{"formula": "triclinic CoMnO7P2", "sg": "P1, triclinic", "xc": "r2SCAN+U shifted to the HSE06 gap", "refractive index at 589 nm (at 22° from a)": 1.70, "refractive index at 589 nm (at 32° from c)": 1.72, "refractive index at 589 nm (at 22° from b)": 1.73}
{"formula": "La2GdMg3Rh2Pt", "sg": "Amm2", "xc": "DFT (r2SCAN)", "formation energy [eV/atom]": -0.73}
{"formula": "rhombohedral NiSc3Zn8", "sg": "R3m, rhombohedral", "xc": "DFT (r2SCAN)", "volume [Å³/atom]": 15.6}
{"formula": "tetragonal Fe4Hf3Nb", "sg": "P4/mmm, tetragonal", "xc": "DFT (r2SCAN)", "formation energy [eV/atom]": -0.09}